Simulation summary

Li8Mn3Cr(PO4)6 (P1) by r2SCAN+U => shear modulus of elasticity 40 GPa, E 105 GPa
Cu₂ZnGeTeS₃ (Cm) by r2SCAN+rVV10 (remark: the crystal is unstable) => energy release (−ΔE) on reactive uptake of O₂ 7.54 eV per molecule
Zn₂VO₄ (Imma) by r2SCAN+U => K0 182 GPa
thorium titanate (P3̄1m) by HSE06 hybrid DFT => computed Eg^dir 4.95 eV
Sr₂LuOsO₆ (P2₁/c) by r2SCAN meta-GGA => ρ_calc 7.86 g/cm³, formation energy with respect to competing phases -73 meV atom⁻¹, cohesive energy 6.07 eV per atom
Ti₃InO (Pm3̄m) by r2SCAN meta-GGA => enthalpy of formation -1.2 eV per atom
Heusler ScPd₂Sn (Fm3̄m) by r2SCAN meta-GGA => ρ_calc 8.93 g/cm³, formation energy with respect to competing phases -36 meV atom⁻¹, cohesive energy 4.74 eV per atom, N(EF) 0.42 per eV per atom
tristrontium silicate (I4/mcm) by r2SCAN meta-GGA => magnetic moment per atom 0.0 Bohr magnetons per atom
LaZnTl (P6₃/mmc) by r2SCAN meta-GGA => atomic volume 26 Å³/atom
Sr3Pd3Ga2 (Pnma) by r2SCAN meta-GGA => ρ_calc 6.12 g/cm³, formation energy with respect to competing phases -3 meV atom⁻¹, cohesive energy 3.64 eV per atom, N(EF) 0.34 per eV per atom
orthorhombic indium vanadate by GW (G0W0 from r2SCAN) => computed E_gap 5.4 eV
CdAlSbTe (R3m) by r2SCAN meta-GGA => fixed-lattice temperature coefficient of the bandgap dE_g/dT around 300 K using r2SCAN phonons -0.359 meV/K
rock salt titanium carbide by r2SCAN, Reuss's bound at 300 K => BR (300 K, r2SCAN) 253.9 GPa [experiment: bulk modulus = 242 GPa (NaCl structure, from elastic constants)]
indium oxide (Pbcn) by HSE06 hybrid DFT => computed Eg^dir 2.54 eV [experiment: In2O3 (cubic, Ia-3): band gap = 2.8 eV (direct)]
zinc blende mercury selenide (F4̄3m) by r2SCAN+rVV10 => magnetic moment per atom 0.0 Bohr magnetons per atom
Mn₂Al₁₃ (P1̄) by r2SCAN meta-GGA => shear modulus of elasticity 44 GPa, E 112 GPa
Ba₂NpMoO₆ (I4/m) by r2SCAN+U => atomic volume 15 Å³/atom
MnGa₂F₆ (C2/c) by r2SCAN+U => ρ_calc 3.81 g/cm³, formation energy with respect to competing phases 30 meV atom⁻¹
fluoranil (P2₁/c), (112̄) surface by r2SCAN+rVV10 => surface formation energy 0.2 J/m2
Ho₂Fe₃Al (R3̄m), (101̄7) surface by r2SCAN meta-GGA => surface formation energy 1.6 J/m2
Cu₄TiS₄ (I4̄2m), (001) surface by r2SCAN meta-GGA => surface formation energy 0.3 J/m2
ordered Hg₀.₅Zn₀.₅SiP₂ (I4̄) by HSE06 hybrid DFT => computed Eg^dir 2.23 eV, ρ_calc 4.61 g/cm³, formation energy with respect to competing phases 5 meV atom⁻¹
ordered Hf₀.₅Zr₀.₅Se₀.₅S₂.₅ (Pm) by HSE06 hybrid DFT => computed E_gap 1.8 eV
MnCu₂Ag (Fm3̄m) by r2SCAN meta-GGA => K0 122 GPa
germanium ditelluride (I4̄2d) by the RPA on formation and cohesion (on r2SCAN's orbitals) => RPA cohesive energy 2.79 eV per atom, E_f (RPA) -0.023 eV per atom
strontium metaborate (Pbcn) by derived from the RPA on the volume (on r2SCAN's orbitals) => ρ_RPA 3.38 g/cm³
NiAs-type titanium arsenide, (101̄2) surface by r2SCAN+rVV10 => surface formation energy 1.6 J/m2
Cu₂CdSiTeS₃ (Pmn2₁) by r2SCAN meta-GGA => ρ_calc 4.82 g/cm³, formation energy with respect to competing phases 47 meV atom⁻¹, cohesive energy 3.59 eV per atom
TiW₇ (P4/mmm), (111) surface by r2SCAN meta-GGA => work function φ 4.2 eV
Ca₇CuPt₂O₁₂ (C2) by r2SCAN+rVV10 => K0 122 GPa
CaBe2N2 (I4/mcm) by r2SCAN meta-GGA => shear modulus of elasticity 70 GPa, E 176 GPa
NiAsO3 (P-31m) by HSE06 hybrid DFT => largest site-resolved magnetic moment 1.72 Bohr magnetons, saturation magnetization 0.00 T, energy by which FM order is favored over the best competing order -8 meV per magnetic atom